{"compound": "In4N2PAs", "space_group": "I-42m", "method": "optB88-vdW", "remark": "without LO-TO splitting", "highest zone-center phonon [cm-1]": 440}
{"compound": "SnGeSi₄", "space_group": "I-4m2, No. 119", "system": "applied [110]–[001] shear of +2.4%", "method": "r2SCAN meta-GGA", "remark": "without LO-TO splitting", "highest zone-center phonon [cm-1]": 468}
{"compound": "gallium nitride (GaN)", "method": "HSE06 hybrid DFT", "calculated band gap [eV]": 3.19, "lab value": "band gap = 3.5 eV (wurtzite, 300 K)"}
{"compound": "Cr₂InB₂", "space_group": "Cmmm, No. 65", "system": "+1.5% uniaxial strain parallel to [010]", "method": "HSE06 hybrid DFT", "calculated band gap [eV]": 0.00}
{"compound": "Ga2AlPAs2", "space_group": "P3m1", "system": "-0.75% biaxial strain in the (0001) plane", "method": "r2SCAN meta-GGA", "calculated band gap [eV]": 1.53}
{"compound": "Bi₂STeCl₂", "space_group": "P3m1, No. 156", "system": "+2% [0001] uniaxial strain, lateral dimensions fixed", "method": "HSE06+D3", "remark": "without LO-TO splitting", "highest zone-center phonon [cm-1]": 252}
{"compound": "CsReCl₆", "space_group": "R-3, No. 148", "method": "DFT (PBEsol)", "formation energy [eV/atom]": -1.07}
{"compound": "MgCu₂SnTe₃Se", "space_group": "Cm, No. 8", "method": "r2SCAN meta-GGA", "mean distance from the Sn site to its 4 nearest neighbours [Å]": 2.748}
{"compound": "PtIr₂CuAl₄", "space_group": "P4mm, No. 99", "method": "MS-PBEl", "density of states within about 0.2 eV of the Fermi level [states/eV per atom]": 0.284}
{"compound": "TlMgZnBO3Br2", "space_group": "R3", "method": "vdW-DF-cx", "volume [Å³/atom]": 23.4}
{"compound": "BiSbTe5", "space_group": "Cm", "method": "HSE06+D3(BJ)", "remark": "doubtful: it includes the strain energy of another functional's geometry", "energy of mixing from Sb2Te5 and Bi2Te5 in the C2/m structure [meV/atom]": 1.811}
{"compound": "CsLuS2", "space_group": "P63/mmc", "method": "r2SCAN meta-GGA", "lowest optical phonon at the zone centre (negative if imaginary) [cm⁻¹]": 35.28}
{"compound": "Sr₂MnO₂Cl₂", "space_group": "I4/mmm, No. 139", "system": "+0.8% uniaxial strain parallel to [001]", "method": "r2SCAN meta-GGA", "volume [Å³/atom]": 18.7}
{"compound": "Al₂PSb", "space_group": "R3m, No. 160", "system": "(10-10)-plane biaxial strain: -4.5%, cell clamped out of plane", "method": "r2SCAN meta-GGA", "energy relative to the unstrained cell [meV/atom]": 58.30, "mean in-plane stress, positive in tension [GPa]": -9.156}
{"compound": "Nb₂Al", "space_group": "I4/mmm, No. 139", "system": "lattice fixed to that of Nb₂In", "method": "SevenNet-0 (machine-learned potential)", "lowest optical phonon at the zone centre (negative if imaginary) [cm⁻¹]": 107.2}
{"compound": "TaMoSi₂P₂", "space_group": "P4mm, No. 99", "method": "DFT (PBEsol)", "volume [Å³/atom]": 14.4}